Computed values

At the HSE06+D3(BJ) level, vanadium diselenide (P-3m1) (spins antiparallel between neighbouring (0001) planes) (remark: doubtful) shows a net magnetic moment of 0.00 μB per atom.

According to PET-OMat-S (machine-learned potential), SrCrFeP2 (I-4m2) has a shear modulus (Hill average) of 39.75 GPa, a Young's modulus (Hill average) of 100.6 GPa, an elastic constant C11 of 133.4 GPa, an elastic constant C12 of 51.82 GPa, an elastic constant C13 of 51.50 GPa and an elastic constant C33 of 84.59 GPa.

According to PBEsol, CrSn2TaO8 (Immm) (remark: without LO-TO splitting) has a highest zone-center phonon frequency of 793 cm⁻¹.

At the MACE-MPA-0 (machine-learned potential) level, Zr5Cu3 (P4/mmm) (+1.5% isotropic strain within the (001) plane) shows an energy relative to the unstrained cell of 2.613 meV/atom and a mean in-plane stress, positive in tension of 1.531 GPa.

At the PBEsol level, La3LuSc2O9 (P3m1) (-1% isotropic strain within the (0001) plane) shows a mean electron effective mass of 1.80 electron masses.

At the WC level, ZnIr2Ge (Fm-3m) shows a formation energy of -0.19 eV per atom.

According to r2SCAN, Ta3Ni4Cu (Pmmm) has a volume of 13.3 Å³ per atom.

According to rigid-ion Morse (force field), BaCa5O6 (C2/m) has a volume of 14.7 Å³ per atom.

According to GLLB-SC, Hf2SnS2Se4 (P3m1) has a hole mass (harmonic mean over directions) of 0.313 m_e.

According to r2SCAN, MnAu9Cu2 (P4/mmm) (10 GPa) has a density of states within about 0.4 eV of the Fermi level of 0.312 states/eV per atom, a spin polarisation near the Fermi level of -19.96 % and a largest spin moment on one atom of 4.252 μB.

According to PBEsol, K2Fe2AlGaH12 (C2) (+3% isotropic strain within the (001) plane) has an energy relative to the unstrained cell of 3.748 meV/atom and a mean in-plane stress, positive in tension of 2.149 GPa.

According to PBEsol, BaSr2Hg4 (Immm) (-4.5% isotropic strain within the (001) plane) has a volume of 30.2 Å³ per atom.

According to MACE-MPA-0 (machine-learned potential), La2WO6 (Pmn21) (-0.75% isotropic strain within the (001) plane) has an energy relative to the unstrained cell of 1.105 meV/atom and a mean in-plane stress, positive in tension of -1.525 GPa.

According to r2SCAN, a two-dimensional structure of Na3Ga3Se4Te2 (remark: doubtful) has a work function of 5.46 eV.

According to PET-MAD-S 1.6+D3(BJ) (machine-learned potential), tin carbide (P63mc) has a volume of 15.9 Å³ per atom.

At the rSCAN level, Hf6PtAl2 (P-62m) (+1.6% uniaxial strain along [1-100]) shows a reflectance at 589 nm of 49.99 %, a refractive index at 589 nm of 3.835, an extinction coefficient at 589 nm of 2.701, a refractive index at 193 nm of 1.618 and an extinction coefficient at 193 nm of 1.952.

At the SevenNet-0 (machine-learned potential) level, Cr4N (Pm-3m) (remark: without LO-TO splitting) shows a highest zone-center phonon frequency of 600 cm⁻¹.

At the r2SCAN level, KFeO3 (R-3) (remark: doubtful) shows a hole mass (harmonic mean over directions) of 3.534 m_e.

At the MACE-MPA-0 (machine-learned potential) level, LuCuNiGe2 (I-4m2) shows a lowest optical phonon at the zone centre (negative if imaginary) of 68.10 cm⁻¹.

At the HSE06 level, Fe6CoPtNi4 (Amm2) shows a net magnetic moment of 1.95 μB per atom.

At the HSE06 level, AgAlGeO4 (I-4) (I-4 order with 100% unlike pairs) shows a volume of 14.5 Å³ per atom.

According to r2SCAN, HfZr2Hg3 (I4/mmm) has a density of 12.54 g/cm³, a mean distance to the nearest neighbour of 3.009 Å, a lattice constant a of 4.928 Å, a lattice constant c of 20.99 Å and a mean distance from the Hg site to its 8 nearest neighbours of 3.022 Å.

At the r2SCAN level, Co3PdPtNi3 (Fmmm) shows a lattice constant a of 7.104 Å, a lattice constant b of 7.432 Å, a lattice constant c of 14.53 Å, a density of 11.33 g/cm³ and a mean distance to the nearest neighbour of 2.531 Å.

At the r²SCAN+D3(BJ)-ATM level, HfZrB4 (P6/mmm) shows a density of states within about 0.2 eV of the Fermi level of 0.099 states/eV per atom.